DFT results

Pd$_{2}$PtGe$_{2}$ (1 0 0) surface (Cmc2$_{1}$, orthorhombic), 3.8 Å thin film by PBEsol+DMFT → largest lasting moment of a d shell in the paramagnet 0.022 μB, largest instantaneous moment of a d shell 0.710 μB, mass enhancement of the quasiparticles 1.013
Hf$_{2}$VSnS$_{8}$ (P2/m, monoclinic), nanosheet, 2-layer stack by HSE06+D3(BJ) → electron affinity 6.02 eV
GeSbTe$_{3}$, As substituting for Ge ($\mathrm{As_{Ge}}$) in a sheet, 25% As substitution by HLE17 → work function 6.15 eV
CsCu2Cl2I (P21/m), (100) surface, 14.1 Å film by r²SCAN → ionization potential 4.56 eV
GeSb$_{2}$Se$_{4}$ (Cm, monoclinic) by rev-vdW-DF2 (remark: doubtful: the gap is so narrow that the bands may be inverted) → electron effective mass 0.16 m_e
Sr$_{3}$Mg$_{9}$Zn$_{2}$ (Immm, orthorhombic), neutral missing Sr atom ($\mathrm{v_{Sr}}$) (17-fold site), supercell of 42 atoms by HSE06 → density of states within about 0.4 eV of the Fermi level 0.450 states/eV per atom
RbO$_{2}$F$_{2}$ (0 1 0) surface (C2/m, monoclinic), 8.8 Å thin film by v2-sregTM → electron affinity 5.27 eV
δ-hafnium(III) nitride, Pd substituting for Hf ($\mathrm{Pd_{Hf}}$), sublattice concentration 1/16 by r²SCAN+SOC (remark: doubtful: it includes the strain energy of another functional's geometry) → substitution energy 3.89 eV
ordered Sn$_{0.25}$Ge$_{0.75}$Se$_{0.125}$Te$_{0.875}$ (P1, triclinic), As substituting for Te ($\mathrm{As_{Te}}$) (site 3 of 7), sublattice concentration 1/14 by SOGGA11 → calculated gap between filled and empty levels 0.000 eV
cubic cuprous nitride, Ir substituting for Cu ($\mathrm{Ir_{Cu}}$), sublattice concentration 1/24 by HSEsol (remark: doubtful: the moment doesn't fit the electron count, so bands are partly filled on this k-mesh) → calculated gap between filled and empty levels 0.000 eV, net spin moment of the cell 0.998 μB, largest spin moment on one atom 0.708 μB
HgGa$_{4}$P$_{4}$Se (Cm, monoclinic), As substituting for P ($\mathrm{As_{P}}$) (site 1 of 4), sublattice concentration 1/12 by PET-OMat-S (machine-learned potential) → substitution energy 0.12 eV
MgNbPd6 (P4/mmm), neutral Pd vacancy (next to 4 Mg and 8 Pd), 32-atom cell, from the pure elements by BEEF-vdW (remark: doubtful: it includes the strain energy of another functional's geometry) → formation energy 1.47 eV
dittmarite-type KH$_{2}$MnPO$_{5}$ (1 0 0) surface, 11.3 Å thin film by r²SCAN (remark: not the ground state) → surface energy 0.52 J/m2
CaAlAsO (P6$_{3}$mc, hexagonal) by r²SCAN → electron effective mass 0.32 m_e
gahnite (zinc aluminate), Sc substituting for Al ($\mathrm{Sc_{Al}}$), sublattice concentration 1/16 by SevenNet-0 (machine-learned potential) → substitution energy -0.61 eV
Ba$_{3}$Sc$_{2}$TaO$_{9}$ (P$\bar{3}$m1, trigonal), neutral Sc antisite on the Ba site ($\mathrm{Sc_{Ba}}$) (site 1 of 2), supercell of 30 atoms by HSE06 → density of states within about 0.4 eV of the Fermi level 0.337 states/eV per atom
Ag$_{12}$Ga$_{3}$Sn (P4/mmm, tetragonal) by r²SCAN (remark: doubtful: the k-mesh, or the interpolation on it, may be too coarse) → lattice constant a 4.111 Å, lattice constant c 16.49 Å
MnNi$_{2}$, film with its surfaces parallel to the (001) planes, thickness ≈ 11 Å, indexed as {100} in the underlying cubic cell by r²SCAN → magnetic moment 1.71 μB/atom
Hf$_{3}$Pd$_{4}$Bi$_{2}$Sb$_{2}$ (Fmm2, orthorhombic), Sc substituting for Hf ($\mathrm{Sc_{Hf}}$) (site 2 of 2), sublattice concentration 1/9 by GAM → calculated gap between filled and empty levels 0.000 eV
Cd$_{5}$Hg$_{2}$Se$_{7}$ (P1, triclinic), neutral missing Cd atom ($\mathrm{v_{Cd}}$) (site 2 of 5), supercell size: 28 atoms, reference: pure elements by WC (remark: doubtful: it includes the strain energy of another functional's geometry) → formation energy 3.17 eV
Hf$_{2}$TiGeO$_{8}$ (P2/m, monoclinic), La substituting for Hf ($\mathrm{La_{Hf}}$), sublattice concentration 1/4 by PBEsol → substitution energy 3.26 eV
YAuCuSi$_{2}$, film with its surfaces parallel to the (100) planes, thickness ~10 Å, Cd replacing the outermost Au atoms by HISS → density of states within about 0.2 eV of the Fermi level 0.365 states/eV per atom
Ba$_{2}$Sr$_{3}$InGa$_{5}$ (P$\bar{6}$m2, hexagonal) by r²SCAN+SOC → density of states within about 0.4 eV of the Fermi level 0.548 states/eV per atom
ordered Hf$_{0.5}$Zr$_{0.25}$Ti$_{0.25}$Se$_{2}$ (P2/m, monoclinic) by LDA → density of states within about 0.4 eV of the Fermi level 0.225 states/eV per atom